{"formula": "Rb2KWF6", "sg": "Fm-3m", "xc": "r²SCAN+U", "volume [Å³/atom]": 18.8}
{"formula": "Ba2NiAsN", "sg": "P4/mmm", "xc": "DFT-r2SCAN", "volume [Å³/atom]": 24.1}